Compound	Symmetry	Functional	Remark	Calculated VBM–CBM gap [eV]
monoclinic Tl4Cr2F2I5Cl	C2/m	HSE06	doubtful	1.60
orthorhombic SnSTe	Imma	HSE06	-	0.00